First-principles data

We ran PBEsol on HSE06 geometries on the Al–vacancy complex (AlSi–VSi) in diamond cubic Si (space group Fd3̄m) (charge 0, spin 1/2, about C2h symmetry, nucleus: Si with 4 Si at 2.35 to 2.36 Å, 3.96 Å from the atom with the most spin, mean of 4 alike) (remark: sensitive to the k-mesh) and found that its site spin magnetisation (Voronoi-cell integration) is 0.019 electrons.